## a-SiO2 with a surface OH coverage of 4.1 per nm², reaction O-H* + MoCl5 → O-MoCl4* + HCl at a full inhibitor layer of trimethoxy(phenyl)silane (bound by SiPh(OMe)3 + H* → SiC8H11O2* + CH4O; 2.1 per nm²), 10 Pa gas pressure, 1.45 nm² cell
transition-state theory on optB88-vdW//r²SCAN+rVV10 results
remark: not checked against measurements; an unconfirmed saddle; one patch of a glass that a learned potential made; the slab has a lower form; with estimated vibrations
Arrhenius activation energy for reaction from the adsorbed state (400 °C): 0.81 eV
log10(k/s⁻¹) from the adsorbed state at 400 °C: 5.7
base-10 logarithm of the reactive sticking coefficient, 400 °C: -5.5